First-principles data

* clean W(110), reaction [S]* + Ta(NMe2)5 → NMe2* + [S]Ta(NMe2)4* (Ta(NMe2)5 = pentakis(dimethylamido)tantalum) at a full inhibitor layer of butanethiol (bound by BuSH → C4H9* + S* + ½ H2; 2.7 per nm²), less one molecule per cell,, 1.48 nm² slab cell, gas phase at 10 Pa: transition-state theory on r2SCAN+rVV10 (remark: not checked against measurements; from a constrained structure, not a true saddle; the product can fall back, so it assumes a further step that takes 1 s; the separated products may be too high; with estimated vibrations) log10 of the net rate per site in s⁻¹, ignoring competing reactions (150 °C) -16.1, log10 of the net rate per site in s⁻¹, ignoring competing reactions (250 °C) -16.5, log10 of the net rate per site in s⁻¹, ignoring competing reactions (350 °C) -16.7
* CH3Br* → CH3* + Br* on Mo(321): optB88-vdW//rev-vdW-DF2 (remark: the same calculation in rev-vdW-DF2 missed its lab check) activation barrier from the adsorbed reactant 0.08 eV, energy of the transition state relative to the gas-phase reactant -0.96 eV
* amorphous indium gallium zinc oxide with an atomic ratio of In:Ga:Zn = 10:1:1, Ga atom (bonded to 6 O; 2.61 Å from the defect) at interstitial H (charge -1; as a hydroxyl; nearest metals In at 2.6 Å, Ga at 2.6 Å, Ga at 2.8 Å, In at 2.8 Å and In at 3.1 Å): LAK on r2SCAN geometries (remark: such values missed their lab check; a learned potential made the glass; it may ionize in a larger cell; metals trap two of the electrons, and in HSE06 such forms are almost never as stable as charge +1; includes a lasting rearrangement of the glass; the sign means little, as η is near 1) quadrupole coupling C_Q of ⁷¹Ga -10.9 MHz
* amorphous Si3N4 with areal densities of 4.3 × 10¹⁴ NH2/cm² and 4.3 × 10¹⁴ NH/cm², C atom (in C2H6In; bonded to 3 H and In; one of 2 alike) of reacted InMe3 (split into C2H6In (on N) and CH3 (on Si)), surface coverage 0.86 nm⁻²: PBEsol ΔSCF on r2SCAN+rVV10 geometries (remark: not checked against measurements; one small patch, and a learned potential made the glass; the surface is metastable, as it has a lower form; other products may be lower) core-level C 1s binding-energy shift (relative to C bonded to 3 H and In in gaseous InMe3) -1.39 eV
* F-adsorbed Al(110) (θ = 26.7 F/nm², initially adsorbate-free surface), removal of one surface atom as AlF3(g), surface unit cell of 0.90 nm²: rev-vdW-DF2//r2SCAN+rVV10 (remark: not checked against measurements; a rebuilt layer, which a real surface needn't reach; an upper bound) removal energy (at the easiest site found, with any ligands taken from the surface) 3.50 eV
* gas-phase silylation RhCp(CO)2 + SiH4 → Rh(SiH3)(CO)2 + CpH: PBE0-D3(BJ)//ωB97X-D3(BJ) (remark: not checked against measurements; a lower saddle may exist) transition-state enthalpy at 298 K (relative to the separated reactants, singlet path, step 2 of 2) 117.1 kJ/mol
* gaseous Ir(O)H⁺, quartet, cation of: hydridooxoiridium: ωB97X-D3(BJ) Hirshfeld charge on the Ir atom 0.92 e, Hirshfeld charge on the O atom -0.01 e, Hirshfeld charge on the H atom 0.09 e, Hirshfeld spin population on the Ir atom 1.99, Hirshfeld spin population on the O atom 1.00, Hirshfeld spin population on the H atom 0.01
* amorphous InGaZnO4 with a low mass density of 5.53 g cm⁻³, Ga atom (bonded to 4 O at 1.83 to 1.85 Å), sample 4, generated by quenching, no defect introduced: HSE06 on r2SCAN geometries (remark: such values missed their lab check; a learned potential made the glass) quadrupole coupling C_Q of ⁷¹Ga 9.0 MHz
* gas-phase reaction Al(EtCp)Cl2 → AlHCl2 + cyclo[C(CHCH3)CHCHCHCH]: transition-state theory on CCSD(T)//PBE0-D3(BJ) with Lindemann falloff (remark: the same calculation in ωB97M-V missed its lab check on main-group rates; a bond opens before this saddle, over an unknown barrier) log10 of an upper bound on the rate constant in s⁻¹ (300 °C, in 100 Pa of N2) -4.5
* gas-phase dissociation Ta(vinyl)Cl4⁺ (rearranged) → TaCl4 + C2H3⁺: ωB97M-V//ωB97X-D3(BJ) (remark: not checked against measurements) dissociation energy at 0 K 2.27 eV
* alpha-Al2O3 in R-3c, no. 167, F_{O}-Ge_{Al} pair, charge 0, atom: Al with 5 O at 1.80 to 1.99 Å and 1 F at 1.91 Å, 1.9 Å from the defect: r2SCAN ΔSCF (remark: such values missed their lab check, which had only other elements) core-level Al 2p binding-energy shift (relative to the perfect crystal) 0.41 eV, initial-state part of the Al 2p shift (relative to the perfect crystal) 0.37 eV, final-state (screening) part of the Al 2p shift (relative to the perfect crystal) 0.04 eV
* amorphous SiO2 with 4.1 OH per nm², reaction O-[C3H9Si]* + Hf(OiPr)4 → O-Hf(OiPr)3* + [C3H9Si]OiPr (Hf(OiPr)4 = tetraisopropoxohafnium) at a full inhibitor layer of (dimethylamino)trimethylsilane (bound by SiMe3(NMe2) + H* → SiC3H9* + C2H7N; 2.8 per nm²), less one molecule per cell,, 1.45 nm² cell: optB88-vdW//r2SCAN+rVV10 (remark: not checked against measurements; one patch of a glass that a learned potential made; the slab has a lower form; the top may be a constrained point on the way into the layer) transition-state energy (relative to the separated reactants) -0.60 eV